First-principles data

| Compound | Space group | Theory | Remark | Result |
|---|---|---|---|---|
| monoclinic Tl₃UGe₂Te₆ | C2/m, no. 12 | r2SCAN+rVV10 | - | largest local spin moment inside an integration sphere 1.77 μ_B |
| Cu3SbS2 | C2/m | DFT (r2SCAN) | - | imaginary dielectric function ε_2 (interband only) at 3 eV 6.4; imaginary dielectric function ε_2 (interband only) at 5 eV 6.9 |
| rhombohedral Ca₂Rh₃In | R3̄m, no. 166 | DFT (r2SCAN) | - | average Bader charge of Ca 1.33 e; average Bader charge of Rh -0.92 e; average Bader charge of In 0.10 e |
| hexagonal Th₃Ni₅ | P6̄2m, no. 189 | DFT (r2SCAN) | - | electric field gradient V_zz at Th 10.6 ×10²¹ V/m²; asymmetry parameter of the electric field gradient at Th 0.27; size of the Th NMR quadrupolar coupling C_Q 799 MHz; maximum thorium nuclear quadrupole resonance (NQR) frequency 236 MHz |
| monoclinic YPt₂B₂ | C2/c, no. 15 | DFT (r2SCAN) | - | imaginary dielectric function ε_2 (interband only) at 3 eV 10; imaginary dielectric function ε_2 (interband only) at 5 eV 8.2 |
| cubic ScPt₂Al | Fm3̄m, no. 225 | DFT (r2SCAN) | metallic, and in good metals electrons carry most of the heat | Pugh's ratio B/G 12.0; longitudinal elastic wave velocity (v_l) 3.96 km s⁻¹; transverse elastic wave velocity v_t 1.09 km s⁻¹; average speed of sound 1.24 km s⁻¹; Debye temperature 146 K; amorphous limit of the lattice thermal conductivity 0.54 W/(m K) |
| monoclinic Li₃Np₂TiS₆ | C2/m, no. 12 | DFT (r2SCAN) | - | average volume of lithium atoms by Bader partitioning 3.9 Å³; average volume of neptunium atoms by Bader partitioning 20.1 Å³; average volume of titanium atoms by Bader partitioning 10.5 Å³; average volume of sulfur atoms by Bader partitioning 29.6 Å³ |
| C12H22O4Pb | P-1 | r2SCAN+rVV10 | - | bulk modulus B 14 GPa |
| monoclinic K₂SrThSe₄ | P2/m, no. 10 | r2SCAN+rVV10 shifted to the HSE06 gap | - | n(0) 2.20; high-frequency dielectric constant 4.84; RI at 589 nm 2.33; long-wavelength birefringence 0.119; birefringence at 589 nm 0.153; Abbe number (ν_d) 12 |
| YAgSnTe3 | Cmcm | r2SCAN+rVV10 | - | ΔH_f -0.76 eV atom⁻¹ |
| monoclinic CaYP₇O₂₀ | C2/c, no. 15 | hybrid DFT (HSE06) | - | calculated energy band gap 7.41 eV |
| hexagonal Sr₂Ca₃Si₇ | P6̄2m, no. 189 | DFT (r2SCAN) | - | ΔH_f -0.52 eV atom⁻¹ |
| tetragonal Ca₂Ir₃CuSi₄ | P4̄m2, no. 115 | DFT (r2SCAN) | - | unscreened plasma frequency 4.25 eV; RMS Fermi velocity 4.65 ×10⁵ m/s; ρλ 13.6 ×10⁻¹⁶ Ω m²; lowest free-carrier plasma energy 2.73 eV; ω_p,max 4.83 eV; ρλ product along the best axis 10.9 ×10⁻¹⁶ Ω m² |
| La4Ni3O10 | I4/mmm | r2SCAN+U | - | g(E_F) 0.10 per eV per atom |
| trigonal Sr₂Au₆In | P3̄m1, no. 164 | DFT (r2SCAN) | - | imaginary dielectric function ε_2 (interband only) at 3 eV 5.7; imaginary dielectric function ε_2 (interband only) at 5 eV 5.2 |
| orthorhombic MgRhZn | Imma, no. 74 | DFT (r2SCAN) | - | abs. cross section per particle volume (small sphere in water, 400–700 nm) 22 μm²/μm³; abs. cross section per particle volume (small sphere in water, 700–1350 nm) 6.1 μm²/μm³ |
| orthorhombic Rb₂PdBi₂ | Cmcm, no. 63 | r2SCAN + spin-orbit coupling | - | band gap E_g including spin-orbit coupling (r2SCAN) 0.54 eV |
| monoclinic PaRuGa₂ | P2₁/m, no. 11 | DFT (r2SCAN) | - | mean imaginary part of the interband dielectric function from 800 to 2500 nm 29 |
| monoclinic ordered Rb₂Ge₀.₅Si₀.₅O₃ | Cm, no. 8 | DFT (r2SCAN) | - | electron DOS effective mass 0.45 mₑ; N_c at 300 K 7.6e+18 cm^-3; spacing of the two lowest CBs 2.26 eV; DOS effective mass m*_DOS (holes) 25 mₑ; effective valence band density of states (300 K) 3.1e+21 cm^-3; E(VB) − E(VB−1) 0.07 eV |
| triclinic C₈H₂₂I₆N₂ | P1̄, no. 2 | r2SCAN+rVV10 | - | average volume of carbon atoms by Bader partitioning 8.3 Å³; average volume of hydrogen atoms by Bader partitioning 5.9 Å³; average volume of nitrogen atoms by Bader partitioning 13.3 Å³; average volume of iodine atoms by Bader partitioning 47.5 Å³ |
| triclinic Pd₁₃Se₂ | P1̄, no. 2 | DFT (r2SCAN) | - | d_NN(Pd–Se) 2.41 Å; shortest Pd–Pd distance 2.71 Å |
| trigonal Sr₃MnTa₂O₉ | P3̄m1, no. 164 | r2SCAN+U | - | size of the spin moment per manganese atom with spin-orbit interaction included 4.16 μ_B |
| anhydrite II (CaSO₄) | - | r2SCAN + spin-orbit coupling | - | spin splitting of the valence band 0.00 meV; valence-band spin-splitting constant 0.00 eV Å; energy separation of the spin-split conduction bands 0.00 meV; linear spin-splitting coefficient of the conduction band 0.00 eV Å |
| Cs5K3Cl8 | R-3m | r2SCAN+rVV10 | - | effective mass of holes in the a–b plane 2.2 mₑ; hole effective mass along the c axis 2.1 mₑ |
| orthorhombic Y₆Mg₅Sb | Cmmm, no. 65 | DFT (r2SCAN) | - | unscreened plasma frequency 2.35 eV; RMS Fermi velocity 2.76 ×10⁵ m/s; ρλ 26.3 ×10⁻¹⁶ Ω m²; lowest free-carrier plasma energy 1.92 eV; ω_p,max 2.69 eV; ρλ product along the best axis 20.3 ×10⁻¹⁶ Ω m² |
| monoclinic CrP₂O₇ | C2/c, no. 15 | r2SCAN+U | - | Cr local moment 1.81 μ_B |
| cubic IrZn₆ | Fm3̄m, no. 225 | DFT (r2SCAN) | - | Ir 5d projected DOS at the Fermi level (states/eV per Ir atom) 0.47; Zn 3d projected DOS at the Fermi level (states/eV per Zn atom) 0.007 |
| hexagonal YHfNi₂P₂ | P6₃/mmc, no. 194 | DFT (r2SCAN) | - | calculated band gap including spin-orbit coupling 0.00 eV |
| monoclinic Sr₂NiSb₂ | C2/m, no. 12 | hybrid DFT (HSE06) | - | calculated energy band gap 0.00 eV |
| Sc2HfZr6 | C2/m | DFT (r2SCAN) | - | imaginary dielectric function ε_2 (interband only) at 0.5 eV 86; imaginary dielectric function ε_2 (interband only) at 0.75 eV 59; imaginary dielectric function ε_2 (interband only) at 1 eV 44; imaginary dielectric function ε_2 (interband only) at 1.25 eV 33; imaginary dielectric function ε_2 (interband only) at 1.5 eV 25; imaginary dielectric function ε_2 (interband only) at 2 eV 24 |
| triclinic V₂Mo₁₃ | P1̄, no. 2 | DFT (r2SCAN) | - | worst-axis ρ_0λ 9.28 ×10⁻¹⁶ Ω m² |
| CsRb2LiBr4 | Cmcm | r2SCAN+rVV10 | - | d_NN(Li–Br) 2.49 Å; d_NN(Rb–Br) 3.29 Å; d_NN(Cs–Br) 3.68 Å |